Simulation summary

AM05 predicts that rhombohedral NaLi2Rh3S6 (R-3, No. 148) has an electron effective mass of 0.38 m_e.
LDA gives monoclinic Ca6S5 (C2/m, No. 12) a calculated band gap of 0.22 eV.
EAM (force field) predicts that trigonal Ta3W2Mo (P3m1, No. 156) has a bulk modulus of 238 GPa.
PBEsol predicts that the Hf_{Sc} defect (next to 4 Cu, 7 Ga and 4 Sc) in orthorhombic Sc3Cu2Ga3 (Cmcm, No. 63) (1 out of 18) has a substitution energy of 0.31 eV.
r2SCAN+rVV10 gives the orthorhombic CrRu3(001) surface (Pmmn, No. 59) (4.6 Å thick film) a density of states within about 0.2 eV of the Fermi level of 1.223 states/eV per atom.
MN15 predicts that trigonal Cd2Hg4STe5 (P3m1, No. 156) has a calculated widest gap near the Fermi level of 1.117 eV and a calculated gap between filled and empty levels of 1.117 eV.
r2SCAN gives triclinic Cd8O2Se5S (P1, No. 1) an electron effective mass of 0.09 m_e.
PBEsol predicts that the Nb_{Hf} defect in hexagonal Hf2Cr3Si (P6_3/mmc, No. 194) (1 out of 12) has a density of states within about 0.4 eV of the Fermi level of 0.849 states/eV per atom.
HSE12s gives monoclinic SrSbO3 (C2/m, No. 12) a calculated band gap of 1.89 eV.
r2SCAN predicts that the (110) surface of MgScHfFe (P4mm) (6.5 Å film) has a work function of 3.80 eV.
HSE06 gives tetragonal Zr6Co4AgAu (I4/mmm, No. 139) a calculated band gap of 0.00 eV.
PBEsol gives the monoclinic Hg3SSe2(010) surface (Cc, No. 9) (19.3 Å thick film) an electron affinity of 5.23 eV.
PBEsol gives La substituting for Mo in MoIr3 (P63/mmc) (1 in 6) a density of states within about 0.4 eV of the Fermi level of 0.585 states/eV per atom.
HISS gives the monoclinic V2CuGa(010) surface (P2_1/m, No. 11) (9.4 Å thick film) (remark: doubtful: it includes the strain energy of another functional's geometry) a surface energy of 2.10 J/m2.
HSE06 gives OsSbTe (P21/c) a calculated widest gap near the Fermi level of 1.450 eV and a calculated gap between filled and empty levels of 1.450 eV.
r2SCAN predicts that the tetragonal YFePdSi2(100) surface (I-4m2, No. 119) (5.9 Å thick film) (remark: doubtful) has a magnetic moment of 0.46 μB/atom.